Sr2Ag4Al3 (No. 69) | r²SCAN | average Bader volume per Sr atom 18.8 Å^3 | average Bader volume per Ag atom 25.2 Å^3 | average Bader volume per Al atom 18.6 Å^3
LaPd6In6 (No. 71) | r²SCAN | V/N 19.4 Å^3/atom
Ba2Mn(AsO4)2 (No. 14) | HSE06 | theoretical band-gap energy 4.07 eV
MgTi2O4 (No. 1) | r2SCAN+U | average Bader volume per Mg atom 4.9 Å^3 | average Bader volume per Ti atom 8.5 Å^3 | average Bader volume per O atom 14.0 Å^3
Cu2MnAlSe4 (No. 121) | r²SCAN (remark: metallic, and in good metals electrons carry most of the heat) | K/G 3.51 | longitudinal sound velocity 4.28 km s⁻¹ | transverse speed of sound 1.94 km s⁻¹ | vm 2.19 km s⁻¹ | Debye temperature (ΘD) 233 K | κph,min 0.58 W/m·K
Ir2Al5 (P63/mmc) | r²SCAN | 5d orbital population per Ir atom (occupied states) 8.2 | band center ε_5d − EF of occupied Ir states -3.83 eV | 3p orbital population per Al atom (occupied states) 2.1 | band center ε_3p − EF of occupied Al states -4.62 eV
TiPd9Sn2 (No. 123) | r²SCAN | absorptive part of the interband relative permittivity at 0.5 eV 37 | absorptive part of the interband relative permittivity at 0.75 eV 50 | absorptive part of the interband relative permittivity at 1 eV 44 | absorptive part of the interband relative permittivity at 1.25 eV 52 | absorptive part of the interband relative permittivity at 1.5 eV 50 | absorptive part of the interband relative permittivity at 2 eV 38
CaScSe2 (No. 166) | r²SCAN | spectral width of the indefinite-permittivity range 0.23 eV | average interband ε₂ between 800 and 2500 nm 2.6
Y4Ni3Ga (Pmm2) | r²SCAN | average Bader volume per Y atom 17.2 Å^3 | average Bader volume per Ni atom 24.0 Å^3 | average Bader volume per Ga atom 26.6 Å^3
TiCrAs (No. 189) | r²SCAN | optical absorption per unit volume of a small spherical particle in water between 400 and 700 nm 13 μm²/μm³ | optical absorption per unit volume of a small spherical particle in water between 700 and 1350 nm 4.2 μm²/μm³
K4ThPu3Se8 (No. 166) | r2SCAN+rVV10 | local magnetic moment on Th 0.05 μB | local magnetic moment on Pu 5.05 μB
SrCmI4 (C2/c) | r2SCAN+rVV10 | per-atom curium 6d orbital population (occupied states) 2.1 | per-atom curium 5f orbital population (occupied states) 7.3 | occupied Cm 5f band center relative to the VBM -4.25 eV | 5p orbital population per I atom (occupied states) 5.4 | barycentre of the filled part of the I 5p band referenced to the valence band edge Ev -4.66 eV
La3RhIr2Sn3 (P-62m) | r²SCAN | electronic DOS at the Fermi energy 0.76 per eV per atom
Rb4Th2(P2Se6)3 (No. 2) | r2SCAN+rVV10 shifted to the HSE06 gap | long-wavelength refractive index 2.51 | ε_inf 6.32 | 589 nm refractive index 2.75 | long-wavelength Δn 0.151 | birefringence at 589 nm 0.236 | absorption threshold for vertical transitions at α = 1 μm⁻¹ 2.55 eV
CaZnCo2F8 (No. 65) | r2SCAN+U | elastic constant C44 23.7 GPa | elastic constant C55 40.0 GPa | elastic constant C66 7.7 GPa
Ni5Pd (No. 59) | r²SCAN | average Bader charge of Ni 0.08 e | average Bader charge of Pd -0.39 e